Computed values

Crystal & Space group & System & Theory & Work function φ [eV] \\
\hline
Mo4GaGeC2 & P-6m2 & (11-20) surface, 4.6 Å film & r²SCAN & 4.1 \\
RuSc$_{2}$GeSi (010) & C2/m & 8.1 Å thick film & r²SCAN & 4.0 \\
CoIr$_{4}$Ru$_{4}$ (110) & I4/mmm & 11.3 Å thick film & PBEsol & 5.3 \\
SrGe & - & thin film exposing the (001) face, approx. thickness 10 Å, Ba instead of the outermost Sr & PBEsol & 2.5 \\